Simulation summary

1. an N dangling bond (backed by three Ga) with added F near the interface of SiO2 on the polar faces of Al0.25Ga0.75N, 1.1 Å into the Al0.25Ga0.75N from interface 2, the N face, (000-1), of Al0.25Ga0.75N against SiO2: HISS (remark: one site in one model; a lower structure may be missing; the passivant doesn't stay bonded at the defect; the defect moves or rebonds away from this site; the same calculation in HSE06 missed its lab check) Fermi level position above the Al₀.₂₅Ga₀.₇₅N VBM where the stable charge state changes between 0 and -1 2.78 eV, Fermi level position above the Al₀.₂₅Ga₀.₇₅N VBM where the stable charge state changes between -1 and -2 3.00 eV
2. a Ga vacancy with added 3 H near the interface of Si3N4 on the polar faces of Al0.25Ga0.75N, 3.2 Å into the Al0.25Ga0.75N from interface 1, the metal face, (0001), of Al0.25Ga0.75N against Si3N4: HISS (remark: one site in one model; the same calculation in HSE06 missed its lab check) Fermi level position above the Al₀.₂₅Ga₀.₇₅N VBM where the stable charge state changes between +1 and 0 1.15 eV
3. an N vacancy with added F near the interface of Al2O3 on Al0.25Ga0.75N(0001), 4.0 Å into the Al0.25Ga0.75N from interface 1, the Ga face, (0001), of Al0.25Ga0.75N against Al2O3: DFT-HSE06 (remark: one site in one model; a metastable level; this method missed its lab check) Fermi level position above the Al₀.₂₅Ga₀.₇₅N VBM where the stable charge state changes between +2 and +1 2.78 eV, Fermi level position above the Al₀.₂₅Ga₀.₇₅N VBM where the stable charge state changes between +1 and 0 2.22 eV